BaCuSrZn (R3m) by HSE12+SOC → computed band gap 0.00 eV
In2O6W (P-31m) by HSE12+SOC → computed band gap 4.51 eV